Simulation summary

## monoclinic MgCuMn3O8 in C2/m, bismuth-on-manganese substitution (site 1 of 2), 1-in-6 replacement
DFT-PBEsol results
remark: doubtful
N(E) within ~0.4 eV of E_F: 0.188 states/eV per atom
near-E_F spin polarization: 33.47 %
total spin magnetic moment of the cell: 12 Bohr magnetons
maximum atom-resolved spin moment: 2.485 Bohr magnetons

## rhombohedral MgPt2Zn2Ga2 in R-3m
DFT-PBEsol results
incompressibility: 126 GPa

## hexagonal TiCu3Al2 in P63/mmc
HSEsol results
N(E) within ~0.4 eV of E_F: 0.368 states/eV per atom

## Rb2CaZn2Se4 in C2/m, (010) surface, 4.1 Å film
SevenNet-l3i5 (machine-learned potential) results
surface energy σ: 0.2 J/m2

## monoclinic Ga5AlN5As in Cm, carbon-on-nitrogen substitution (site 3 of 5), 1-in-15 replacement
DFT-r2SCAN results
N(E) within ~0.4 eV of E_F: 0.024 states/eV per atom

## monoclinic Pt3Sn2SeS9 in Cm
MACE-MPA-0+D3(BJ) (machine-learned potential) results
cell volume per atom: 20 Å^3/atom

## tetragonal Sc3CoZn2(110) in P4/mmm, 6.8 Å thin film
DFT-HSE06 results
computed bandgap: 0.0 eV

## monoclinic calcium wolframate (CaWO4) in C2/c, barium-on-calcium substitution, 1-in-4 replacement
DFT-r2SCAN results
computed max. energy gap near E_F: 4.729 eV
computed highest occupied to lowest unoccupied eigenvalue gap: 4.729 eV